- Lu(NH2)3 in R-3c: HSE06 hybrid DFT calculated smallest direct gap 4.82 eV, calculated band gap with SOC 4.76 eV, calculated density 4.19 g/cc, energy relative to competing phases 17 meV per atom
- Zr3C2Bi2 in R-3m: r2SCAN meta-GGA formation enthalpy -0.79 eV per atom